Computed values

[r²SCAN-D4/SMD//B3LYP-D4 with no outer waters] aqueous conversion of [Cu(NO2)(H2O)5]⁺ (octahedral, doublet, ligand bound by 1 N) to [Cu(NO2)(H2O)3]⁺ (square planar, doublet, ligand bound by 1 N), balanced by liquid water; ligand, in any protonation state: nitrite (remark: not checked against measurements): change in standard Gibbs free energy at 25 °C = 15.0 kJ/mol
[TASK on r²SCAN geometries] bulk SnO2 (P42/mnm) in which Ce substitutes for 4.17 mol% of the Sn (dopant density 1.1×10²¹ cm⁻³), non-SOC calculation, ordered array of neutral impurities, host at its undoped r2SCAN lattice constants (remark: not checked against measurements): impurity scattering potential for electrons (rms matrix element times cell volume) at q = 0.65 Å⁻¹ and 1.50 eV from the conduction band edge = 36 eV Å³
[RPBE//r²SCAN+rVV10] W(110) with 0.9 Cl per nm² on its terrace, etch step *WOCl + *Cl → WOCl2(g) (the W is an adatom, and takes Cl from the terrace), 1.13 nm² cell (remark: not checked against measurements; a higher saddle may lie on the way; a lower path may exist; the open-shell product is less sure): largest cumulative energy rise from any state to a later one on the reaction and desorption pathway = 4.42 eV
[LAK on r²SCAN geometries] amorphous InGaZnO4 (cooled at 270 K/ps), O atom (bonded to 2 Ga and 1 Zn at 1.84 to 1.99 Å), defect-free, quenched sample 8 (remark: such values missed their lab check; a learned potential made the glass): C_Q (e²qQ/h) of ¹⁷O = 4.04 MHz
[PBE0-D3(BJ)/SMD//B3LYP-D4] the aqueous cleavage of the Si-Si bond of Si(OH)3-SiH3 (a cluster model of silicon) by F⁻, no further explicit waters, etchant at 1 mol/L, associative path (remark: this method missed its lab check; with so few waters the separated reactants lie too high, so the etchant seems too reactive): complexation free energy at 25 °C (reactant complex minus separated reactants) = -47.1 kJ/mol, Gibbs free energy of the first transition state (Si-F bond formation) relative to the separated reactants at 25 °C = -19.7 kJ/mol, ΔG of the first intermediate (adduct) vs. separated reactants at 25 °C = -44.9 kJ/mol, G(TS2) − G(separated reactants) for the Si–Si bond-breaking step at 25 °C = -37.6 kJ/mol, relative free energy of the bond-cleaved second intermediate bearing a new group on its center (25 °C, sum of isolated reactants set to zero) = -51.1 kJ/mol, ΔG(TS3, H transfer) vs. separated reactants at 25 °C = -52.2 kJ/mol
[transition-state theory on rev-vdW-DF2//r²SCAN+rVV10] amorphous Al2O3 with 7.2 OH per nm², reaction SiMe3(OMe) → SiMe3* + OMe* (SiMe3(OMe) = methoxytrimethylsilane), 1.11 nm² cell, gas at 10 Pa (remark: this method missed its lab check on sticking probabilities; one patch of a glass that a learned potential made; the product can fall back, so it assumes a further step that takes 1 s; the product is barely a minimum; the slab has a lower form; with estimated vibrations): log10(r_net / s⁻¹) per site at 150 °C, competing reactions neglected = -16.4, log10(r_net / s⁻¹) per site at 250 °C, competing reactions neglected = -16.2, log10(r_net / s⁻¹) per site at 350 °C, competing reactions neglected = -16.1, log10(r_net / s⁻¹) per site at 450 °C, competing reactions neglected = -15.9
[transition-state theory on r²SCAN+rVV10] otherwise H-covered 4H-SiC(000-1) with bilayer steps, reaction PH2* → PH* + H* (decomposition of an adsorbed fragment; the group's H moves to a surface Si atom that is two bonds from its site) at two neighbouring atoms of a step's edge (Si-PH2 and bare Si), 2.62 nm² cell (remark: this method missed its lab check on barriers): log₁₀ of the first-order rate constant for barrier crossing at 1100 °C, in s⁻¹ = 11.6, log₁₀ of the first-order rate constant for barrier crossing at 1350 °C, in s⁻¹ = 11.8, log₁₀ of the first-order rate constant for barrier crossing at 1600 °C, in s⁻¹ = 12.0
[scalar-relativistic ωB97M-V] neutral N atom interacting with a neutral Ga atom in vacuum, lowest-energy electronic solution found, head-on encounter, energy as ECM (remark: not checked against measurements): r_min at 1 eV = 1.429 Å, r_min at 3 eV = 1.343 Å, r_min at 10 eV = 1.186 Å, r_min at 30 eV = 0.997 Å, r_min at 100 eV = 0.759 Å, r_min at 300 eV = 0.558 Å
[r²SCAN+rVV10] zincblende AlSb, W_Al (remark: the spin is unsure): number of unpaired electrons in the +1 charge state = 2, number of unpaired electrons in the 0 charge state = 3, local magnetic moment on the W atom in charge state +1, within its PAW sphere = 1.76 μB, local magnetic moment on the W atom in charge state 0, within its PAW sphere = 2.27 μB
[rev-vdW-DF2] reaction Rh(EtCp)(cod)* + H* → Rh(cod)* + EtCpH* on Rh(211), EtCpH: 1-ethylcyclopentadiene, cod: 1,5-cyclooctadiene (remark: this method missed its lab check; the barrier may be far too high, as the path may not begin at the reactant's lowest pose; only an estimate, as no saddle converged): energy barrier measured from the isolated adsorbed reactants = 1.44 eV
[DD-r²SCAN] zincblende Si0.5Ge0.5, Fe_i, ordered alloy, ground-state structure in each charge state (remark: not checked against measurements): (0/1+) defect level above the top of the valence band = 0.43 eV, dε(+1/0)/dP, referenced to the VBM = -27 meV/GPa, shift per unit pressure of the (+1/0) trap depth measured from the conduction band edge, EC − ET = 10 meV/GPa
[r²SCAN with HSE06 band edges] cubic CaF2, C_i (remark: a lower state may be missing): ZPL energy for electron capture by the +1 charge state = 4.84 eV, structural relaxation energy after a defect of charge +1 captures an electron = 4.91 eV
[transition-state theory on optB88-vdW//r²SCAN+rVV10] Cu2O(100) with 5.6 bridging OH/nm² (model of native copper oxide), reaction Hacac → acac* + H* (by O-H scission; Hacac = acetylacetone (enol)), in-plane cell area 1.43 nm², pressure of the gas 10 Pa (remark: r2SCAN+rVV10 missed its lab check on sticking probabilities; with estimated vibrations): log10 of the forward rate constant from the adsorbed state (s⁻¹) at 250 °C = 5.3
[ωB97M-V/SMD//B3LYP-D4] aqueous-phase hydrolysis of the Sn-O linkage by water in the Sn(OH)3-OSn(OH)3 cluster representing SnO2, pure-water hydrolysis, 3 explicit water molecules added (remark: this method missed its lab check; the metal has fewer neighbors than in many solids, so may react far more easily than its film; the metal may hold too few waters; ωB97M-V's barriers on metals are below measured ones; forms with a further bridge, which can be much lower, were left out): gas-phase ΔEel part of the activation Gibbs energy at 25 °C = 53.7 kJ/mol, implicit solvation contribution to the free energy barrier at 25 °C = -11.5 kJ/mol, ΔZPE term of the free-energy barrier ΔG‡ at 25 °C = 0.5 kJ/mol, thermal enthalpy correction to ΔG‡ (excluding ZPE) at 25 °C = -2.6 kJ/mol, entropy term (-TΔS) of the free energy barrier at 25 °C = 5.1 kJ/mol
[r²SCAN on r²SCAN+rVV10 geometries] substitutional Ti on the Al site at the 180° domain wall lying in the (11-20) plane of wurtzite AlN, armchair polarity-inversion boundary, defect charge +1, one per 107 Å² of interface, migration without kinks or bulging (remark: not checked against measurements; uncorrected for its images' field, which can attract the wall): migration barrier for the domain-wall step through the defect, easier direction = 1.809 eV, energy barrier for the DW to step through the point defect, hard direction of motion = 1.809 eV, Ea for domain-wall motion past the defect (overall, easy direction) = 2.128 eV, Ea for domain-wall motion past the defect (overall, hard direction) = 2.129 eV
[rev-vdW-DF2] ethylcyclopentadienyl adsorbates on nickel (111), slab cell with a surface area of 0.85 nm²: Φ at 1.2 adsorbates per nm² = 4.15 eV, average net Bader charge on each adsorbate at 1.2 nm^-2 = -0.30 e, Φ at 2.4 adsorbates per nm² = 3.65 eV, average net Bader charge on each adsorbate at 2.4 nm^-2 = -0.41 e, Φ at 3.5 adsorbates per nm² = 3.50 eV, average net Bader charge on each adsorbate at 3.5 nm^-2 = -0.45 e
[ωB97M-V/C-PCM//B3LYP-D4] aqueous cleavage of the Si-O bond of Si(OH)2-O in the ring Si(OH)2O(Si(OH)2O)2 (a cluster model of strained SiO2) by water, extra explicit H2O: 3, medium: pure water, path: associative, not the lowest found (remark: this method missed its lab check): largest free energy barrier at 25 °C measured from the reactants or any preceding minimum = 114.3 kJ/mol
[a collision-limit estimate on ωB97M-V//PBE0-D3(BJ)] gas-phase reaction SbCl2 → SbCl + Cl (remark: not checked against measurements): upper limit of log10 k∞ (k∞ in s⁻¹) at 200 °C = -19.5, upper limit of log10 k∞ (k∞ in s⁻¹) at 300 °C = -13.4, upper limit of log10 k∞ (k∞ in s⁻¹) at 400 °C = -9.1
[optB88-vdW//r²SCAN+rVV10] a-Si3N4 with 4.3 NH2/nm² and 4.3 NH/nm², tricarbonyl(trimethylenemethane)ruthenium adsorbed on a full inhibitor layer of benzoic acid (bound by PhCOOH + NH2* → C7H5O2* + NH3; 4.3 per nm²), in-plane cell area 1.16 nm² (remark: not checked against measurements; one patch of a glass that a learned potential made; the slab has a lower form): non-dissociative adsorption energy (negative if bound) = -0.67 eV
[r²SCAN molecular dynamics] SiO2, recoiling O atom, α-quartz structure, bonded to 2 Si, 180-atom cell at 0 K, kicked about 3° off [0001], 68° from pointing at a bonded neighbour, on a line that passes 1.2 Å from the O atom 3.0 Å ahead (remark: this method missed its lab check in oxides; from the kinematics of one head-on collision with a free atom): minimum hydrogen ion kinetic energy to reach the recoil threshold for any stable defect = 61.4 eV, minimum helium ion kinetic energy to reach the recoil threshold for any stable defect = 21.4 eV, minimum boron ion kinetic energy to reach the recoil threshold for any stable defect = 14.2 eV, minimum fluorine ion kinetic energy to reach the recoil threshold for any stable defect = 13.8 eV, minimum argon ion kinetic energy to reach the recoil threshold for any stable defect = 16.8 eV, minimum arsenic ion kinetic energy to reach the recoil threshold for any stable defect = 23.6 eV
[r²SCAN+rVV10] Sb on Mo's site in free-standing monolayer 2H-MoSe2 (remark: a lower bound, as the guest's own compounds aren't counted; not checked against measurements): formation energy of the neutral defect (Mo-rich, Sb from solid Sb) = 4.79 eV, formation energy of the neutral defect (Se-rich, Sb from solid Sb) = 2.74 eV
[r²SCAN with semicore states] In-Zn-O in the amorphous phase (In:Zn at. ratio 1:2), O atom (bonded to 2 In and 2 Zn at 2.02 to 2.19 Å), pristine, quenched model 1 (remark: such values missed their lab check; a learned potential made the glass): C_Q (e²qQ/h) of ¹⁷O = 1.96 MHz
[rev-vdW-DF2] the reaction CH2NH* → CH2N* + H* on Mo(110) (remark: this method missed its lab check): ETS − EIS, with the adsorbed reactant as initial state = 0.99 eV, apparent activation energy relative to the gas-phase reactant = -1.67 eV
[HSE06] wurtzite Al0.75Sc0.25N with Mg on 2.08% of the cation sites and Hf on 2.08% of the cation sites, stress-free, one quasi-random Al34Sc12HfMgN48 cell (remark: this method missed its lab check): theoretical band-gap energy (counting any defect levels) = 4.77 eV